Computed values

K2Pr4O2Cl9 (P21/m) / r2SCAN+rVV10 / Bader volume averaged over K sites: 21.3 Å^3 / Bader volume averaged over Pr sites: 19.6 Å^3 / Bader volume averaged over O sites: 12.7 Å^3 / Bader volume averaged over Cl sites: 30.7 Å^3